First-principles data

A vanadium substitutional on Ge in Ag2GeS3 [Cmc2_1] was studied in the study of a defect (r2SCAN, along one configuration coordinate), where its width of the defect's emission band at half its height, at 300 K equals 0.26 eV and its defect's Huang-Rhys factor equals 7.5.
Within r²SCAN, LaNi5In [P6_3/mmc] is found to have a formation energy of -0.3 eV per atom.
Within RPBE, the (112) surface of Ba3Pd4P4 [Pmmm] is found to have an adsorption energy of H by RPBE of -0.29 eV.
Within HSE, ZrSnO3 [R-3] is found to have a computed least direct gap of 3.82 eV and a computed band gap with spin-orbit coupling of 2.94 eV.
Within RPBE, Mg2Ga2Te5 (0001) [P-3m1] is found to have an adsorption energy of H by RPBE of 1.45 eV.
Within r²SCAN, Pm15BiSe8O48 [P1] (remark: 4f moments left out) is found to have a magnetic moment of 0.0 μB per atom.
Si2Te [I-42m] was studied in r2SCAN+rVV10, where its bulk modulus equals 52 GPa.
Zr5C3N2 [R-3m] was studied in GGA-PBEsol, where its shear modulus equals 182 GPa and its Young's modulus equals 440 GPa.